First-principles data

an isolated neutral Rh–Xe atom pair (lowest electronic state found, relative to the separated-atom limit) was studied in scalar-relativistic PBE0 (remark: not checked against measurements), where its E_int at R = 0.35 Å equals 9046.6 eV, its E_int at R = 0.4 Å equals 6261.3 eV, its E_int at R = 0.45 Å equals 4533.3 eV, its E_int at R = 0.5 Å equals 3369.3 eV, its E_int at R = 0.6 Å equals 1916.4 eV and its E_int at R = 0.7 Å equals 1109.3 eV.
Within DFT (r2SCAN), an O atom (bonded to 4 In; to 3 In without the defect; 3.52 Å from the defect) at an O vacancy (charge 0; the missing O was bonded to 3 In; nearest metals In at 1.7 Å, In at 2.1 Å, In at 2.1 Å, In at 3.1 Å and In at 3.6 Å) in amorphous multicomponent oxide with In, Ga and Zn cations in a mole ratio of 10:1:1 (remark: not checked against measurements; a learned potential made the glass; with the core hole its sign may differ) is found to have an O 1s BE shift (initial state only) vs. mean O BE of the defect-free film of 0.14 eV and an O 1s BE shift (initial state only, same atom, defective minus pristine) of 0.15 eV.